First-principles data

NaYbSiO4 in Pnma, at 300 K
functional: DFT-r2SCAN
phonon thermal conductivity (κph): 5.4 W/mK
lattice thermal conductivity without isotope scattering: 5.4 W/mK
phonon thermal conductivity κph in grains of size 100 nm: 3.5 W/mK
lattice thermal diffusivity (D_lat): 2.3 mm²/s
CV: 2.37 MJ/(m³ K)
heat-capacity-weighted mean anharmonic linewidth relative to frequency (%): 1.6

cubic HfNH in F4̄3m, no. 216, evaluated at temperature T = 300 K
functional: DFT-r2SCAN
phonon thermal conductivity (κph): 37 W/mK
lattice thermal conductivity without isotope scattering: 37 W/mK
phonon thermal conductivity κph in grains of size 100 nm: 18 W/mK
lattice thermal diffusivity (D_lat): 16 mm²/s
CV: 2.30 MJ/(m³ K)
heat-capacity-weighted mean anharmonic linewidth relative to frequency (%): 0.89

orthorhombic In₃AsSe₃ in Pmn2₁, no. 31, evaluated at temperature T = 600 K
functional: r2SCAN+rVV10
phonon thermal conductivity (κph): 1.0 W/mK
lattice thermal conductivity without isotope scattering: 1.0 W/mK
phonon thermal conductivity κph in grains of size 100 nm: 0.86 W/mK
lattice thermal diffusivity (D_lat): 0.72 mm²/s
CV: 1.40 MJ/(m³ K)
heat-capacity-weighted mean anharmonic linewidth relative to frequency (%): 4.7

rhombohedral Al₂Mg₃Se₆ in R3, no. 146, evaluated at temperature T = 600 K
functional: r2SCAN+rVV10
lattice thermal conductivity along the a axis: 2.1 W/mK
lattice thermal conductivity κl in the b direction: 2.1 W/mK
phonon thermal conductivity parallel to c: 2.2 W/mK

tetragonal Ga₂GeTe in I4̄2d, no. 122, evaluated at temperature T = 600 K
functional: r2SCAN+rVV10
phonon thermal conductivity (κph): 4.8 W/mK
lattice thermal conductivity without isotope scattering: 4.9 W/mK
phonon thermal conductivity κph in grains of size 100 nm: 3.0 W/mK
lattice thermal diffusivity (D_lat): 3.1 mm²/s
CV: 1.56 MJ/(m³ K)
heat-capacity-weighted mean anharmonic linewidth relative to frequency (%): 2.2

monoclinic TiSe₃ in P2₁/m, no. 11, evaluated at temperature T = 600 K
functional: r2SCAN+rVV10
lattice thermal conductivity κl in the b direction: 3.2 W/mK

orthorhombic AgYSrSe₂S in Cmcm, no. 63, evaluated at temperature T = 600 K
functional: DFT-r2SCAN
lattice thermal conductivity along the a axis: 1.1 W/mK
lattice thermal conductivity κl in the b direction: 0.56 W/mK
phonon thermal conductivity parallel to c: 0.71 W/mK

monoclinic EuSbO₄ in P2₁/c, no. 14, evaluated at temperature T = 300 K
functional: DFT-r2SCAN
phonon thermal conductivity (κph): 5.6 W/mK
lattice thermal conductivity without isotope scattering: 5.7 W/mK
phonon thermal conductivity κph in grains of size 100 nm: 3.6 W/mK
lattice thermal diffusivity (D_lat): 2.3 mm²/s
CV: 2.47 MJ/(m³ K)
heat-capacity-weighted mean anharmonic linewidth relative to frequency (%): 1.6

tetragonal Cu₃BiS₄ in I4̄2m, no. 121, evaluated at temperature T = 300 K
functional: DFT-r2SCAN
remark: metallic, and in good metals electrons carry most of the heat; the lattice part leaves out scattering by electrons, so may be too high
lattice thermal conductivity along the a axis: 3.1 W/mK
lattice thermal conductivity κl in the b direction: 3.1 W/mK
phonon thermal conductivity parallel to c: 2.0 W/mK

rhombohedral MoTeS in R3m, no. 160, evaluated at temperature T = 300 K
functional: r2SCAN+rVV10
lattice thermal conductivity along the a axis: 42 W/mK
lattice thermal conductivity κl in the b direction: 42 W/mK
phonon thermal conductivity parallel to c: 3.0 W/mK

orthorhombic CaB₂S₄ in Cccm, no. 66, evaluated at temperature T = 600 K
functional: DFT-r2SCAN
phonon thermal conductivity (κph): 4.5 W/mK
lattice thermal conductivity without isotope scattering: 4.6 W/mK
phonon thermal conductivity κph in grains of size 100 nm: 3.7 W/mK
lattice thermal diffusivity (D_lat): 2.1 mm²/s
CV: 2.13 MJ/(m³ K)
heat-capacity-weighted mean anharmonic linewidth relative to frequency (%): 2.5

Al2Te2Se in Imm2, at 600 K
functional: r2SCAN+rVV10
phonon thermal conductivity (κph): 3.0 W/mK
lattice thermal conductivity without isotope scattering: 3.0 W/mK
phonon thermal conductivity κph in grains of size 100 nm: 2.2 W/mK
lattice thermal diffusivity (D_lat): 2.2 mm²/s
CV: 1.36 MJ/(m³ K)
heat-capacity-weighted mean anharmonic linewidth relative to frequency (%): 2.1